{"compound": "monoclinic hafnium dioxide", "space_group": "P2_1/c, #14", "system": "copper in an interstitial position, charge 0, spin 1/2, about C1 symmetry, nucleus: Hf with 7 O at 2.05 to 2.24 Å, 4.83 Å from the atom with the most spin", "method": "DD-PBE0 on HSE06 geometries", "remark": "hardly checked against measurements for such a metal; this charge is never the stable one; the orbital term is left out, and may be large; the isotropic part lacks core polarization", "A_iso(¹⁷⁷Hf) [MHz]": 23.4, "axial hyperfine constant b of hafnium-177 with A∥ = a + 2b [MHz]": -0.68}